C18H8N4O2 (space group C2/m), at 4 gigapascals by HSE06+D3(BJ) (remark: doubtful) → hole effective mass (harmonic mean over directions) 1.151 m_0
Cr-Cu compound Cr5Cu (space group P4/mmm) by r²SCAN → atomic volume 11.4 Å³/atom
barium disilicide (space group P4332) by GGA-PBEsol → wavenumber of the lowest-lying optical phonon at the Brillouin zone centre (negative if imaginary) 54.51 cm-1
molybdenum manganese arsenide (MoMnAs) (space group P-43m) by r2SCAN+rVV10 → atomic volume 15.2 Å³/atom
TiSSe, sheet, +4% uniaxial strain in its plane, at right angles to a shortest lattice vector, other dimensions held by HSE → VBM depth below vacuum 5.40 eV
VPtS2Te2 (space group P2/m), in the NbPtS2Te2 lattice by rev-vdW-DF2 → DOS near EF (about ±0.2 eV) 0.642 states/eV per atom, degree of spin polarisation around EF 42.82 %, max. atomic spin moment ms 1.303 μB
tantalum pentoxide (space group C2/m), at 12 gigapascals by TPSS → median optical transition energy 6.785 eV
stannite CuMn2InSe4 by r²SCAN → formation energy from the elements -0.76 eV/atom
MgAg2SiTe4 (space group I-42m) by r²SCAN → atomic volume 31.3 Å³/atom
potassium nickel chloride (K2NiCl5) (space group I4mm) by DFT-LDA → magnetic moment 0.12 μ_B/atom
Sc6MnAs2 (space group P-62m) by HSE (remark: doubtful: it includes the strain energy of another functional's geometry) → formation energy from the elements -0.57 eV/atom
magnesium tin oxide (MgSn5O6) (space group P4mm), +2% biaxial strain in (001), no Poisson relaxation by r2SCAN+D3(BJ) → average nearest-neighbour interatomic distance 2.177 Å, minimum distance from Mg to its nearest neighbors 1.987 Å, maximum distance from Mg to its first-shell neighbors 1.987 Å
Hf-Fe-In compound Hf2FeIn (space group P4/mmm) by GGA-PBEsol (remark: doubtful) → cell parameter along the c axis 7.468 Å
lithium orthoniobate (space group I-42m) by r²SCAN → calculated band gap 5.84 eV
ZrTi3Pt4In2Sb2 (space group C2) by PET-OMat-S (machine-learned potential) (remark: without LO-TO splitting) → maximum zone-center phonon frequency (no LO-TO splitting) 249 cm-1
calcium cobalt oxide (Ca3CoO) (space group Pm-3m) by r²SCAN → bulk modulus B0 51 GPa